Within r²SCAN+rVV10, the reaction Hf(OiPr)4 → C12H27HfO4* + H* (by C-H scission; Hf(OiPr)4 = tetraisopropoxohafnium) at a full inhibitor layer of (dimethylamino)trimethylsilane (bound by SiMe3(NMe2) → SiC5H14N* + ½ H2; 1.9 per nm²) on bare Ru(0001) (1.57 nm² cell) (remark: not checked against measurements; the inhibitors move aside, over an unknown barrier) is found to have a reaction energy with the products still adsorbed, referenced to the separated reactants of -0.58 eV.
Within RPBE//rev-vdW-DF2, the reaction MoHO2I* + H* → MoO2I* + H2* on Mo(110) (remark: this method puts whole depositions too far uphill; a bond is so stretched that an adsorbate may be little more than its pieces) is found to have a ΔE$_{rxn}$ (species adsorbed separately) of 0.70 eV.